Calculated properties

1. pristine Ge(100) in the p(2×2) buckled-dimer reconstruction after an uptake of 6.3 HF nm⁻², recoil ejection of GeF2 from the surface, GeF$_{2}$ with 2 Ge-Ge bonds to the surface given 3.928 eV of translational energy straight out along the normal, its Ge starting 3.38 Å under the highest atom, single run in a 1.28 nm² cell at 0 K: r2SCAN molecular dynamics net spin moment inside the atomic spheres of the GeF$_{2}$ at 20.8 fs 0.00 μB, net spin moment inside the atomic spheres of the GeF$_{2}$ at 43.3 fs 0.00 μB, net spin moment inside the atomic spheres of the GeF$_{2}$ at 76.3 fs 0.00 μB, net spin moment inside the atomic spheres of the GeF$_{2}$ at 142.3 fs 0.00 μB, net spin moment inside the atomic spheres of the GeF$_{2}$ at 239.8 fs 0.00 μB, net spin moment inside the atomic spheres of the GeF$_{2}$ at 314.8 fs 0.00 μB